{"formula": "PbFCl-type lanthanum sulfofluoride", "xc": "GGA-PBEsol", "computed energy band gap [eV]": 1.28, "experiment": "optical gap = 3.0 eV (tetragonal, PbFCl type, diffuse reflectance)"}
{"formula": "Pd7Ir", "sg": "Fm-3m", "xc": "HSE", "computed energy band gap [eV]": 0.00}
{"formula": "MgPtZn", "sg": "Pm", "xc": "AM05", "computed energy band gap [eV]": 0.00}
{"formula": "CoPdNi4", "sg": "P3m1, #156", "case": "uniaxial [11-20] strain of -1.2%", "xc": "HSE", "remark": "doubtful: the cell isn't fully relaxed", "computed energy band gap [eV]": 0.00}
{"formula": "MnFe2Co", "sg": "R-3m", "xc": "BEEF-vdW", "computed energy band gap [eV]": 0.00}
{"formula": "MgZnHg2SeTe3", "sg": "Pmm2, #25", "xc": "HSE", "computed energy band gap [eV]": 0.95}
{"formula": "RbLi2Sb", "sg": "Fm-3m, #225", "xc": "HSE12", "computed energy band gap [eV]": 1.90}
{"formula": "MgSc2Zn", "sg": "P4mm, #99", "xc": "WC", "computed energy band gap [eV]": 0.00}
{"formula": "K3RbBeAs2", "sg": "R3m, #160", "xc": "HSE", "computed energy band gap [eV]": 1.53}
{"formula": "Hf2RhPt3", "sg": "P4mm, #99", "case": "using the Hf2RhAu3 cell parameters", "xc": "LDA", "computed energy band gap [eV]": 0.00}
{"formula": "ZnHfF6", "sg": "Fm-3m", "xc": "HSE", "computed energy band gap [eV]": 8.64}
{"formula": "CdHg3Te4", "sg": "I-42m, #121", "xc": "HSE12", "computed energy band gap [eV]": 0.52}
{"formula": "K2CaCdBiSb", "sg": "I2_12_12_1, #24", "xc": "optB88-vdW", "computed energy band gap [eV]": 0.39}
{"formula": "MoCoSi", "sg": "P-62m, #189", "xc": "GGA-PBEsol", "computed energy band gap [eV]": 0.00}
{"formula": "GaSc4N5", "sg": "I-4, #82", "xc": "r²SCAN", "computed energy band gap [eV]": 3.05}
{"formula": "Ca2AuIn3", "sg": "Cm", "xc": "r²SCAN", "computed energy band gap [eV]": 0.00}
{"formula": "Cd4SSe2Te", "sg": "R3m", "case": "+2% biaxial strain in the (10-10) plane, other dimensions held", "xc": "rev-vdW-DF2", "computed energy band gap [eV]": 0.00}
{"formula": "AuCu3", "sg": "P63/mmc", "case": "on the lattice of PdCu3", "xc": "HSEsol", "computed energy band gap [eV]": 0.00, "experiment": "unstrained AuCu3 (phase not stated): band gap = 0 eV (metallic, no gap)"}
{"formula": "KAgAlGaS4", "sg": "I-4, #82", "xc": "HSE", "computed energy band gap [eV]": 2.37}
{"formula": "RbTaF3", "sg": "Pm-3m, #221", "case": "biaxial ε_∥ = -1.5%, (001) plane", "xc": "r²SCAN+SOC", "computed energy band gap [eV]": 0.00}
{"formula": "Ag6AsPS8", "sg": "Pm, #6", "xc": "HSE", "computed energy band gap [eV]": 1.83}
{"formula": "GaPbO3", "sg": "P-31m", "xc": "HSE", "computed energy band gap [eV]": 0.80}
{"formula": "KGaTe2", "sg": "I-42d, #122", "xc": "HSE", "computed energy band gap [eV]": 2.18}
{"formula": "Mg3Cu3In", "sg": "R-3m, #166", "case": "using the Mg3Rh3In cell parameters", "xc": "HSE", "computed energy band gap [eV]": 0.00}
{"formula": "Pb3Sn3Se2S4", "sg": "P1, #1", "xc": "r²SCAN+rVV10", "computed energy band gap [eV]": 0.56}
{"formula": "TiHf2NbC4", "sg": "Pmm2, #25", "case": "using the TiTa2NbC4 cell parameters", "xc": "HSE", "computed energy band gap [eV]": 0.00}
{"formula": "Hg3Zn2Te5", "sg": "I-4m2, #119", "xc": "HSE", "computed energy band gap [eV]": 0.68}
{"formula": "Pt7Ga", "sg": "Fm-3m, #225", "case": "using the Rh7Ga cell parameters", "xc": "PBEsol+SOC", "computed energy band gap [eV]": 0.00}
{"formula": "PtS2Cl2", "sg": "C2/m, #12", "case": "uniaxial [010] strain of +1.6%", "xc": "HSE06+D3", "computed energy band gap [eV]": 1.20}
{"formula": "Ti2MoSn", "sg": "P4/mmm, #123", "xc": "GGA-PBEsol", "computed energy band gap [eV]": 0.00}
{"formula": "HfZn3", "sg": "Pm-3m, #221", "xc": "HISS", "computed energy band gap [eV]": 0.00}
{"formula": "Cs3TaTe2Po2", "sg": "Fmm2, #42", "xc": "revM06", "computed energy band gap [eV]": 3.51}